At the rev-vdW-DF2 level, an ordered monolayer of the carboxylic acid C11H5F17O2 (R-COOH → RCOO* + ½ H2, R = 1H,1H,2H,2H-perfluorodecyl) on bare Pd(111) (3.05 molecules per nm², 1 per cell) (remark: this kind of calculation missed its lab check; r2SCAN+rVV10's magnetism here may be an artefact) shows a monolayer height, measured from the uncoated surface's highest atom to the molecules' highest atom with H omitted of 13.0 Å.